Computed values

Calculations on a metal with a share of the trapped electrons at an O vacancy holding one H (charge -1; with two electrons trapped on metals) in a-In-Ga-O (cation ratio In:Ga = 1:2) with LAK ΔSCF on r²SCAN geometries (remark: not checked against measurements; a learned potential made the glass; some sites may ionize in a larger cell; most sites are probably less stable than at charge +1) yield a 1σ of the In 3d CLS (N = 8 sites with In as that atom) of 0.42 eV. With r²SCAN-D4//ωB97X-D3(BJ), we obtain for the dipolar dissociation (DD) channel e⁻ + InCl₂(OH₂) → Cl⁻ + [InCl(OH₂)]⁺ + e⁻ (gas phase) (remark: not checked against measurements) a thermodynamic threshold energy at 0 K of 7.20 eV. With r²SCAN, we obtain for Si-for-Ni substitution at the coincidence-site-lattice interface of NiAl(110) with O-terminated α-quartz SiO₂(0001) (solute on an Ni site 0.8 Å from the interface, one per 1.74 nm², 15:8 cell match, 30° rotation, SiO₂ strain 2.9% and 0.8%) (remark: not checked against measurements; an idealized interface, with no sites tried inside the SiO2; the partner has distorted) a bulk-to-segregation-site energy difference for the solute, substitutional in bulk NiAl as reference (negative = exothermic segregation) of -1.94 eV. With CCSD(T)//ωB97X-D3(BJ), we obtain for the gas-phase ion-pair formation e⁻ + SFCl → SCl⁺ + F⁻ + e⁻ (remark: not checked against measurements) a thermodynamic threshold energy at 0 K of 9.73 eV. Calculations on the wet-etch step in which H₂SO₄ in water breaks the Si-O bond of the SiO₂ cluster model Si(OH)F₂-OSiH₃ (associative mechanism, 3 additional explicit waters, preformed etchant complex at 1 mol/L) with ωB97M-V/SMD//B3LYP-D4 (remark: this method missed its lab check; the change with temperature is unreliable) yield a Gibbs free energy of activation ΔG‡ at 80 °C for the greatest climb from the reactants or any previously reached minimum of 80.7 kJ mol⁻¹, a log₁₀(k_TST/s⁻¹) per bond (80 °C, [preassociated etchant] = 1 M) of 0.9, a Gibbs free energy of activation ΔG‡ at 160 °C for the greatest climb from the reactants or any previously reached minimum of 96.8 kJ mol⁻¹ and a log₁₀(k_TST/s⁻¹) per bond (160 °C, [preassociated etchant] = 1 M) of 1.3. Calculations on substitutional Ge on the N site at the (101̄0) IDB* in GaN [P6₃mc, hexagonal] (q = -1) with HSE06 on r²SCAN geometries (remark: not checked against measurements) yield a ΔE_seg (site adjacent to the fault plane, nearest position, negative = segregation favored) of 0.241 eV and a minimum segregation energy among sites near the fault, negative if attractive of -0.013 eV. With r²SCAN+rVV10, we obtain for the band of the O-H stretch of OH bonded to Si (2 modes per cell) at the reacting site before the step O-H* + Hf(MeCp)2Me(OMe) → O-Hf(MeCp)2(OMe)* + CH4 on (101) surface of α-cristobalite SiO₂ with 4.9 Q³ silanols/nm² (1.6 nm² supercell) (remark: such values missed their lab check in r2SCAN+rVV10) a harmonic vibrational frequency (intensity-weighted average) of 3773 1/cm, a Morse-corrected vibrational frequency of 3582 1/cm and a harmonic frequency with H replaced by D of 2747 1/cm. With DD-PBE0 + transition-state theory with r²SCAN prefactors, we obtain for one H sitting in an O vacancy of amorphous In-Zn oxide having In:Zn = 1:2 (mean of the values at the individual sites) (remark: a learned potential made the glass; not checked against measurements; in r2SCAN it would probably ionise first at some sites) an order of magnitude (log10) of the per-second rate of the lowest-barrier hop from H on metal to hydroxyl at 100 °C, charge +1 of -3.3, an order of magnitude (log10) of the per-second rate of the lowest-barrier hop from H on metal to hydroxyl at 250 °C, charge +1 of 1.4 and an order of magnitude (log10) of the per-second rate of the lowest-barrier hop from H on metal to hydroxyl at 400 °C, charge +1 of 4.1. With transition-state theory on ωB97M(2)//PBE0-D3(BJ), we obtain for the gas-phase reaction SiMe3Et → SiHMe3 + C2H4 (remark: not checked against measurements) a log10 of the high-pressure-limit rate constant in s⁻¹ at 200 °C of -29.9, a log10 of the high-pressure-limit rate constant in s⁻¹ at 300 °C of -22.4 and a log10 of the high-pressure-limit rate constant in s⁻¹ at 400 °C of -17.1. Calculations on the gas-phase dissociative ionization e⁻ + VO(OMe) → V(OMe)⁺ + O + 2 e⁻ with r²SCAN-D4//ωB97X-D3(BJ) (remark: not checked against measurements) yield a thermodynamic threshold energy at 0 K of 12.93 eV. Calculations on the polar Pca2₁ phase of Hf₀.₅Zr₀.₅O₂ with 6.25 cat.% Cd and compensating vacancies on 3.12% of O sites (σ = 0, single SQS configuration, Hf₁₅Zr₁₅Cd₂O₆₂) with r²SCAN+rVV10 yield a mass density of 8.094 g/cm^3 and an effective polar phonon wavenumber of 304 1/cm. With PBEsol (partly with r²SCAN force constants) + T-matrix and Boltzmann transport, we obtain for a F_P center in zincblende InP [F4̄3m, cubic] (1E20 defects/cm3 of charge +2, F relaxes away from the ideal site, no phonon scattering by carriers, single-mode RTA, 300 K) (remark: the same calculation in r2SCAN missed its lab check on dopants that give free carriers; the defect's scattering is probably a little low; rough, as an atom is too loosely held to be harmonic) a frequency below which phonons carry 50% of the heat of 0.86 THz and a MFP below which phonons contribute 50% of the lattice thermal conductivity of 98 nm. With PBE0-D3(BJ)//ωB97X-D3(BJ), we obtain for gaseous AlH2(hmds) (name: (bis(trimethylsilyl)amido)dihydridoaluminium) (remark: not checked against measurements) an adiabatic ionisation energy of 7.93 eV, an EA_ad of 0.40 eV and a negative-ion vertical detachment energy of 1.34 eV. With B2GP-PLYP-D3(BJ)//ωB97X-D3(BJ), we obtain for the gas-phase dissociative ionization e⁻ + Hdmamp → (CH3)2NCHC(CH3)2OH⁺ + H + 2 e⁻ (parent molecule: 1-dimethylamino-2-methyl-2-propanol) (remark: this method's mean absolute error is over its lab check's limit) a thermodynamic threshold energy at 0 K of 8.93 eV. With r²SCAN+rVV10, we obtain for a T-phase (P42/nmc) HfO₂ (001) film with 8 layers of metal ions and vacuum on both sides (clean slab, indexed to a 3.6 × 3.6 × 5.2 Å bulk cell) (remark: not checked against measurements; the k-mesh can miss a band edge) a mean ionization potential (IP) of the top and bottom surfaces of 7.68 eV, an Eea averaged over the two sides of 3.47 eV and a calculated band-gap energy (counting any surface states) of 4.21 eV. Calculations on the breakup of the free negative ion CBr₂I₂⁻ into CBrI₂ and Br⁻ fragments with ωB97M-V//ωB97X-D3(BJ) (remark: not checked against measurements) yield a fragmentation energy at 0 K of 0.80 eV. Calculations on an isolated system of one neutral chromium atom and one neutral silver atom (lowest-energy spin-unrestricted solution found) with scalar-relativistic ωB97M-V (remark: unlike r2SCAN's) yield a net unpaired electron count at an internuclear distance of 1.2 Å of 1 and a net unpaired electron count at an internuclear distance of 1.3 Å of 3. Calculations on an isolated pair of neutral Nb and Os atoms (lowest electronic state found, relative to the separate atoms) with scalar-relativistic LDA (remark: not checked against measurements) yield an interaction energy at a separation of 0.35 Å of 10420.1 eV, an interaction energy at a separation of 0.4 Å of 7147.7 eV, an interaction energy at a separation of 0.45 Å of 4996.3 eV, an interaction energy at a separation of 0.5 Å of 3522.7 eV, an interaction energy at a separation of 0.6 Å of 1874.0 eV and an interaction energy at a separation of 0.7 Å of 1072.4 eV. Calculations on N(O) substitutional point defect at the 180° domain wall with (110) wall plane in FE orthorhombic Pca2_1 Hf₀.₅Zr₀.₅O₂ (with the tetragonal pattern reversed and the polar layers in register, cations ordered in planes that alternate along c, charge -1, defect at (0.25, 0.75, 0.25) of the non-polar parent's cell, 3-fold O site, one defect per 74 Å² of wall) with r²SCAN on r²SCAN+rVV10 geometries (remark: not checked against measurements; uncorrected for its images' field, which can attract the wall) yield a defect–wall interaction energy, with attraction counted as positive of -0.007 eV and a magnitude of the energy change of the defect from one domain to the other of 0.000 eV. Calculations on gaseous ZnMe(OAc) (name: (acetato)(methyl)zinc) with binary-encounter-Bethe (BEB) theory on Hartree-Fock orbitals with an ωB97M-V threshold (remark: not checked against measurements) yield a total electron ionization cross section at 100 eV of 12.1 Å², a total electron ionization cross section at 200 eV of 10.4 Å², a total electron ionization cross section at 500 eV of 6.60 Å² and a total electron ionization cross section at 1000 eV of 4.18 Å². With r²SCAN+rVV10, we obtain for the polar Pca2₁ phase of Hf₀.₅Zr₀.₅O₂ with 6.25 cat.% La and compensating vacancies on 1.56% of O sites (σ = 0, single SQS configuration, Hf₁₅Zr₁₅La₂O₆₃) (remark: not checked against measurements) a mean high-frequency relative permittivity of 4.86. Calculations on Ti at the grain boundary of a Σ5 (001) twist bicrystal of fcc Rh (boundary loaded with 1.38 solute atoms per nm²) with r²SCAN (remark: this method missed its lab check) yield a segregation energy at the most favorable segregation site, referenced to the lowest-energy bulk Rh site (negative means segregation is favorable) of -0.16 eV. Calculations on a Fe_Mg center in MgAl₂O₄ spinel with r²SCAN with HSE06 band edges (remark: such peaks were too low in GaN; this method missed its lab check on levels) yield a luminescence band maximum for radiative capture of a hole by the defect with charge 0 of 2.69 eV. With r²SCAN+rVV10, we obtain for the reaction HfCl4 → HfCl3* + Cl* at a full inhibitor layer of hexafluoroacetylacetone (enol) (bound by Hhfac → C5HO2F6* + ½ H2; 2.0 per nm²) on clean W(110) surface (1.48 nm² surface unit cell) (remark: not checked against measurements) a final-state energy with products adsorbed, relative to reactants at infinite separation of -1.69 eV. With HSE, we obtain for an O vacancy near the interface of amorphous Al2O3 on amorphous InGa3Zn2O8 (1.9 Å into the amorphous Al2O3 from interface 2, total charge 0, reaction: the O vacancy + H2 → 2 H on its cations) (remark: one path at one site in one model; not checked against measurements) a ΔEFS vs. neutral site + H₂(g) of -0.03 eV. With HSE06-D3(BJ)//r²SCAN+rVV10, we obtain for the reaction N-WF5* + NH3 → N-WF4(NH2)* + HF (co-reactant's ligand exchange; following N-H* + WF6 → N-WF5* + HF; the grafted W is bonded to one N of the surface; one surface proton has also moved) on (0001) surface of β-Si₃N₄ covered by 6.0 NH₂ and 6.0 NH per nm² (surface cell area 1.50 nm²) (remark: not checked against measurements) an energy of adsorption before reaction, with negative values for bound states of -0.43 eV, an energy of the separated products relative to the separated reactants of 0.58 eV, a reaction energy at the most stable site found, from separated reactants to separated products of 0.57 eV, a reaction energy excluding product desorption (separated reactants to adsorbed products) of 0.06 eV and a desorption energy of the gaseous product of 0.52 eV. With r²SCAN, we obtain for Sb-doped m-Hf₀.₅Zr₀.₅O₂ (P21/c), 6.25 cat% Sb, with 1.56% compensating O vacancies (σ = 0, single SQS configuration, Hf₁₅Zr₁₅Sb₂O₆₃) (remark: not checked against measurements) an E − E_Pca2_1 of -37.0 meV per formula unit. With rev-vdW-DF2, we obtain for MoH(NH2)Cp2 adsorbed on Mo/N-terminated β-Mo2N(001) (remark: some starts fell apart, so it may be short-lived) a length of the Mo–H bond in the adsorbed state of 1.83 angstrom and a length of the Mo–N bond in the adsorbed state of 2.17 angstrom. Calculations on the reaction Ru(EtCp)(dmpd) → Ru(dmpd)* + EtCp* (Ru(EtCp)(dmpd) = (2,4-dimethylpentadienyl)(ethylcyclopentadienyl)ruthenium) on pristine TiN(100) (1.16 nm² surface unit cell) with r²SCAN+rVV10 (remark: crowded by its periodic images) yield an atoms-in-molecules (AIM) charge of the reacting Ru atom at the transition state of 0.36 e. With CCSD(T)//ωB97X-D3(BJ), we obtain for the gas-phase ion-pair formation e⁻ + Mo(CO)2(CNMe) → Mo(CO)2⁺ + CNMe⁻ (as loosely held pieces) + e⁻ (CNMe: methyl isocyanide) (remark: not checked against measurements; some of this molecule's thresholds have a large triples correction) a thermodynamic threshold energy at 0 K of 9.52 eV. With ωB97M-V//PBE0-D3(BJ), we obtain for the gas-phase reaction PtMe2(PMe3)2 → PtMe2(PMe3) + PMe3 (remark: not checked against measurements) an enthalpy of bond dissociation at 298 K of 188.6 kJ mol⁻¹, a reaction Gibbs energy, ΔrG, at T = 298 K and p = 1 bar of 128 kJ mol⁻¹, a reaction Gibbs energy, ΔrG, at T = 500 K and p = 1 bar of 87 kJ mol⁻¹ and a reaction Gibbs energy, ΔrG, at T = 700 K and p = 1 bar of 48 kJ mol⁻¹. With r²SCAN, we obtain for a Ga atom (bonded to 5 O; 3.88 Å from the defect) at interstitial H (charge -1; as H on metal; nearest metals In at 2.1 Å, In at 2.1 Å, Zn at 2.7 Å, Ga at 2.7 Å and In at 2.7 Å) in amorphous InGaZnO₄ (remark: such values missed their lab check; a learned potential made the glass; usually not the lowest form at this charge; the sign means little, as η is near 1) a ⁷¹Ga quadrupole coupling C_Q (eQV_zz/h) of -20.0 MHz and an EFG asymmetry parameter η of 0.90.